{"formula": "CaMg6Y", "sg": "P-6m2, hexagonal", "case": "neutral Y-on-Mg antisite (site 1 of 2), 48-atom cell, chemical potentials of the pure elements", "xc": "SevenNet-0 (machine-learned potential)", "defect formation energy [eV]": 0.24}
{"formula": "LiHg2AlSe4", "sg": "I-4", "case": "neutral Hg-on-Li antisite, 40-atom cell, from the pure elements", "xc": "DFT-r2SCAN", "defect formation energy [eV]": 2.98}